Within r2SCAN, a neutral Ti vacancy in TiMoAl6 (P4/mmm) (32-atom cell) is found to have an average nearest-neighbor outward relaxation at the defect site of -0.017 Å and a largest displacement of a host atom of 0.119 Å.

Within r2SCAN, neutral antisite germanium on the molybdenum sublattice (site 2 of 3) in GeMo5Nb6 (C2/m) (24-atom cell) is found to have an average nearest-neighbor outward relaxation at the defect site of 0.050 Å and a largest displacement of a host atom of 0.092 Å.

A neutral gallium vacancy (site 3 of 5) in Ga5InSb6 (P3m1) (48-atom cell) was studied in r2SCAN, where its average nearest-neighbor outward relaxation at the defect site equals -0.220 Å and its largest displacement of a host atom equals 0.347 Å.

A neutral gold vacancy (next to 5 In and 3 Sn) in Au4In4SbSn3 (P1) (36-atom cell) was studied in r2SCAN, where its average nearest-neighbor outward relaxation at the defect site equals -0.158 Å and its largest displacement of a host atom equals 0.219 Å.